DFT results

r²SCAN gives Zn substituting for Sc (site 1 of 2) in Y3ScO6 (space group R-3) (1 in 4) a substitution energy of 7.72 eV.
r²SCAN predicts that intermetallic Nb4W3Mo2 (space group P-3m1) has a formation enthalpy of -0.10 eV per atom.
PBEsol predicts that a substitutional Co impurity at the vanadium site (Co(V)) (12-fold site) in vanadium selenide (V5Se4) (space group I4/m) (on 1 of 15 sublattice sites) has a substitution energy of 1.19 eV.
r²SCAN predicts that ZnIn2S4 (space group P63mc) has a calculated direct gap Eg,dir of 0.546 eV. In experiments on ZnIn2S4 (P63mc), the optical gap is 2.44 eV (hexagonal, powder, hydrothermal flower-like particles about 1 um across, approximate value, UV-vis diffuse reflectance).